Zn2HfSnN4 (Pc)
functional: r²SCAN
ε_∞ (r2SCAN): 6.15

(100) Ca3NdCu2Al2O10 surface (P2_1)
functional: r²SCAN
WF: 5.41 eV

(001) Li2PdSi surface (P4_2/mmc)
functional: r²SCAN
specific surface energy: 0.92 J/m^2

LaCu2BS4 (P3_121), temperature: 300
functional: Boltzmann equation in the hybrid HSE06
direction-averaged lattice thermal conductivity κ_lat at room temperature from the HSE06 phonon BTE: 2.87 W/(m K)
lowest directional lattice thermal conductivity at room temperature from the Boltzmann transport equation with HSE06: 2.65 W/(m K)
lattice thermal conductivity anisotropy ratio κ_max/κ_min at room temperature (BTE, HSE06): 1.12
mean frequency-normalised phonon linewidth at room temperature from HSE06 Boltzmann transport: 2.97 %
HSE06 BTE fraction of phonon thermal conductivity arising from intermode tunneling at room temperature: 8.44 %